At the r²SCAN level, an O atom (neighbours Zn at 2.00 Å (which has 4 O), In at 2.11 Å (5 O), In at 2.19 Å (5 O), In at 2.40 Å (6 O); 3.39 Å from the defect) at an O vacancy holding one H (charge +1; as H on metal; the missing O was bonded to 4 In and 1 Zn; nearest metals Zn at 1.9 Å, In at 2.4 Å, In at 2.6 Å, In at 2.8 Å and In at 2.8 Å) in amorphous In-Zn oxide (In:Zn = 5:1) (remark: such values missed their lab check; a learned potential made the glass) shows a quadrupole coupling C_Q of ¹⁷O of -3.50 MHz and a field-gradient asymmetry η of 0.42.
At the r²SCAN+rVV10 level, a gain peak (mostly the bend of NH bonded to two Si) in the infrared difference spectrum (after less before, reacting groups only, field normal to the surface, 20 cm-1 line width) of the step N-H* + SiMe2(NMe2)2 → N-SiMe2(NMe2)* + HNMe2 on NH2/NH-terminated β-Si3N4(0001) (6.0 NH2 nm⁻², 6.0 NH nm⁻²) (A_cell = 1.5 nm²) (remark: not checked against measurements; the product may have lower forms) shows an infrared intensity gained (per cell, as that of one line of the same height) of 100 km/mol.
At the ωB97M(2)//PBE0-D3(BJ) level, the gas-phase reaction Al(N(CH3)2)Cl2 → Al(CH3NCH2)Cl2 + H (remark: not checked against measurements) shows a reaction enthalpy at 298 K of 387.4 kJ/mol.
According to harmonic transition-state theory on optB88-vdW//rev-vdW-DF2, the reaction WO2Cl2* + BH2* → WO2Cl* + BH2Cl* on W(110) (remark: the same calculation in rev-vdW-DF2 missed its lab check on barriers; an earlier saddle may be higher) has a log10 of the backward rate constant in s⁻¹ (300 °C, per site at unit coverages) of 9.3.
According to r²SCAN on r²SCAN+rVV10 geometries, the reaction S-S + HF → S-F + H-S of one molecule with one S-S bond in amorphous GeS2 (mean over 3 typical bonds) (remark: the same calculation in r2SCAN+rVV10 missed its lab check on reaction energies; a learned potential made the glass; many such bonds gave no path) has a reaction energy (from the free gas and the empty glass, negative if favourable) of 1.27 eV.
At the PBEsol on r²SCAN+rVV10 geometries level, an unsupported 6-cation-layer HfO2 (101) slab cleaved from the tetragonal P42/nmc phase (Miller indices referred to a 3.6 × 3.6 × 5.2 Å cell, clean surfaces, 2 In substituting for Hf and 1 O vacancy per 45 Å² cell, dopants in the central layers) (remark: not checked against measurements; the doped film is only metastable) shows a solution energy (taking up bixbyite In2O3 and giving off monoclinic HfO2) of 0.910 eV per In and a magnitude of the change on doping in the vacuum-level step of 0.59 eV.
At the r²SCAN+rVV10 level, polar orthorhombic (Pca21) HfO2 with Gd on 3.12% of the cation sites and Nb on 3.12% of the cation sites (stress-free, one quasi-random Hf30GdNbO64 cell, single domain, axis 1 the long one and 3 along the polarization as counted from fluorite) shows a clamped-ion piezoelectric constant e33 of 0.63 C/m², an internal-strain part of the piezoelectric constant e33 of -2.08 C/m² and a clamped-ion elastic constant C33 of 450 GPa.
According to DD-PBE0 on HSE06 geometries, a nearest-neighbor H_i–Hf_Si pair in quartz (SiO2) in P3221, #154 (charge 0, spin 1/2, about C1 symmetry, nucleus: O with 2 Si at 1.61 Å, 2.46 Å from the atom with the most spin) (remark: this charge is never the stable one) has an isotropic ¹⁷O hyperfine coupling a of -16.1 MHz, an axial ¹⁷O hyperfine coupling b (A∥ = a + 2b) of -2.75 MHz, a quadrupole coupling eQVzz/h of ¹⁷O of -5.48 MHz and a net spin on the atom (in its Voronoi cell) of 0.015 electrons.
At the ωB97M-V//ωB97X-D3(BJ) level, the gas-phase formation of PtHCl(CO)2 and SiCl(CH3)3 from PtCl2(CO)2 and SiH(CH3)3 via ligand exchange (remark: not checked against measurements) shows a reaction enthalpy at 298 K of -97.7 kJ/mol, a Gibbs energy of reaction at 100 °C and 1 bar of -102.6 kJ/mol, a Gibbs energy of reaction at 200 °C and 1 bar of -104.0 kJ/mol, a Gibbs energy of reaction at 300 °C and 1 bar of -105.5 kJ/mol and a Gibbs energy of reaction at 400 °C and 1 bar of -107.0 kJ/mol.
At the rev-vdW-DF2 level, cleavage of fluorine from surface-bound NbF5, with NbF4 and F both staying adsorbed, on NbSi2(10-12) terminated by silicon shows a Nb-F distance in the transition state (breaking bond) of 2.71 Å, a magnitude of the transition state's imaginary frequency (rigid slab) of 59 cm-1, a net Bader charge on the adsorbate in the transition state of -2.00 e and a zero-point correction to the forward barrier of -0.01 eV.
At the r²SCAN level, TiSi2 in Fddd, #70 (C54 structure, axes b < a < c, in compression along [001], other stresses relaxed) (remark: past the first instability in r2SCAN) shows a transverse strain (perpendicular to the load and to [100], at 16% compressive strain) of 9.6 %, a transverse strain (perpendicular to the load and to [100], at 16.6% compressive strain) of 10.8 % and a transverse strain (perpendicular to the load and to [100], at 18% compressive strain) of 14.2 %.
At the transition-state theory on ωB97M-V//r²SCAN+rVV10 level, the reaction O-H* + Ru(tmm)(CO)3 → O-Ru(CO)3(tmm·H)* (Ru(tmm)(CO)3 = tricarbonyl(trimethylenemethane)ruthenium) at a full inhibitor layer of acetic acid (bound by AcOH + OH* → C2H3O2* + H2O; 4.1 per nm²), less one molecule per cell, on amorphous TiO2 film surface with an areal OH density of 4.1/nm² (lateral cell area 1.46 nm², under 10 Pa of gas) (remark: not checked against measurements; one patch of a glass that a learned potential made; with estimated vibrations) shows a Arrhenius activation energy of the reaction from the adsorbed state (250 °C) of 1.24 eV, a log10 of the rate constant of the reaction from the adsorbed state in s⁻¹ (250 °C) of 0.5, a log10 of the reverse rate constant in s⁻¹ (250 °C) of -2.0 and a log10 of the forward rate per site in s⁻¹, ignoring the reverse reaction (250 °C) of -6.0.
According to ωB97X-D3(BJ), gaseous AsFCl⁺ (singlet, cation of: chlorofluoroarsenic) has a As-F distance of 1.673 Å, a As-Cl distance of 2.040 Å and a Cl-As-F angle of 100 degrees.
According to LDA, wz-ZnO:Na,Sc with 4.17% Na and 4.17% Sc as percentages of all cation sites (zero pressure, one Zn44Na2Sc2O48 SQS, single-domain state) (remark: the same calculation in r2SCAN+rVV10 missed its lab check) has a piezoelectric constant d33 of 14.7 pm/V, a piezoelectric constant d31 of -7.0 pm/V, a piezoelectric constant d15 of -13.7 pm/V and a piezoelectric constant d33,f of a clamped film (along c) of 6.70 pm/V.
At the ωB97M-V//ωB97X-D3(BJ) level, gaseous Fe(CO)3(NCMe)⁻ (anion of: (acetonitrile)tricarbonyliron) shows a ground-state spin multiplicity of 2.
At the transition-state theory on rev-vdW-DF2//r²SCAN+rVV10 level, the reaction Hacac → acac* + H* (by O-H scission; Hacac = acetylacetone (enol)) on Mo(110) (clean surface) (lateral cell area 1.12 nm², under 10 Pa of gas) (remark: this method missed its lab check on sticking probabilities; with estimated vibrations) shows a log10 of the rate constant of the reaction from the adsorbed state in s⁻¹ (250 °C) of 8.1.
At the ωB97M-V//ωB97X-D3(BJ) level, the TaFCl2⁻ + Cl dissociation channel of isolated TaFCl3⁻ (remark: not checked against measurements; spin-contaminated) shows a dissociation energy at 0 K of 5.05 eV.
At the HSE06-D3(BJ) on r²SCAN+rVV10 geometries level, a single CO molecule on a suspended graphene membrane with one hydrogen-passivated pore (six atoms of one ring removed, 6 edge sites, one H per site) (remark: r2SCAN+rVV10 missed its lab check on the few such cases measured) shows an adsorption energy (in its physisorption well, negative if bound) of -0.195 eV.
According to DD-PBE0 on HSE06 geometries, Zn_Si in diamond cubic Si (charge 0, spin 1, about C3v symmetry, nucleus: Si with 4 Si at 2.35 to 2.37 Å, 3.84 Å from the atom with the most spin, mean of 6 alike) (remark: the ground state is unsure; sensitive to the k-mesh; the isotropic part lacks core polarization) has an isotropic ²⁹Si hyperfine coupling a of -1.47 MHz and an axial ²⁹Si hyperfine coupling b (A∥ = a + 2b) of -2.06 MHz.
At the rev-vdW-DF2 level, SiH3N(CH3)2 adsorbed on the Si-terminated Mo5Si3(110) surface (remark: some starts fell apart, so it may be short-lived) shows a zero-point energy change on adsorption of -0.01 eV, a net Bader charge on the adsorbate of -0.27 e, a work function change on adsorption (one adsorbate per 1.01 nm²) of -0.55 eV and a highest harmonic wavenumber of the adsorbate of 3007 cm-1.
At the r²SCAN level, In_Nb in ferroelectric LiNbO3 (remark: the spin is unsure) shows a local moment on the In atom (charge +3, in its PAW sphere) of 0.00 μB.
At the r²SCAN level, an O vacancy with added H near the interface of amorphous SiO2 on amorphous InGaZnO4 (model 2) (0.5 Å into the amorphous InGaZnO4 from interface 2) (remark: one site in one model; the defect moves or rebonds away from this site; a lower structure may be missing; the passivant doesn't stay bonded at the defect; includes a wider rearrangement of the stack; not checked against measurements) shows a binding energy (positive if bound) relative to a free H atom (Fermi level at the VBM of amorphous InGaZnO4) of 3.58 eV and a binding energy (positive if bound) relative to a free H atom (Fermi level at mid-gap of amorphous InGaZnO4) of 2.83 eV.
According to CCSD(T)//ωB97X-D3(BJ), the gas-phase dissociative ionization e⁻ + Se(SiMe3)2 → Se(SiMe3)⁺ + SiMe3 + 2 e⁻ (remark: not checked against measurements) has a thermochemical threshold energy at 0 K of 12.05 eV.
At the HSE level, a dangling bond on a Ga atom back-bonded to two As and one O, near the interface between Al2O3 and In0.5Ga0.5As(001) terminated by cations (0.5 Å into the In0.5Ga0.5As from interface 2, the lower cation-terminated (001) face of In0.5Ga0.5As against Al2O3, total charge 0, reaction: Ga-H + H′2 → Ga-H′ + HH′) (remark: one path at one site in one model; the reactants have a lower arrangement; not checked against measurements) shows an energy of the initial state relative to the neutral passivated site alone and H2 in the gas of 0.78 eV.